Computed values

We ran PBEsol on CuGeF6 in P-1, no. 2 and found that its volume is 11.9 Å^3/atom.
When Cr2Zn2CoNi in Amm2, no. 38 is calculated with PET-OMat-S (machine-learned potential), the volume is 12.0 Å^3/atom.
When NiReS4 in Cmmm, no. 65 is calculated with PET-OMat-S (machine-learned potential), the bulk modulus is 109 GPa.
We ran PBEsol on KScSSe in R3m, no. 160 and found that its elastic stiffness constant C33 is 86.74 GPa, its elastic stiffness constant C44 is 30.86 GPa, its isotropic Poisson ratio (VRH) is 0.239, its longitudinal sound velocity v_l (polycrystalline) is 5.118 km/s, its transverse elastic wave velocity in the polycrystal is 2.996 km/s and its Debye temperature from elastic wave velocities is 343.9 K.
When IrAgS4 in P2/m, no. 10 is calculated with PBE0, the volume is 18.8 Å^3/atom.
When ReF6 in R-3, no. 148 (in the MnF6 lattice) is calculated with rVV10, the magnetization M is 0.14 μ_B/atom.
We ran r²SCAN on Zr2Ni12Si7 in P-3, no. 147 and found that its computed electronic band gap is 0.00 eV.
We ran MACE-MPA-0 (machine-learned potential) on HgCd3S3Te in P3m1, no. 156 and found that its bulk modulus is 42 GPa.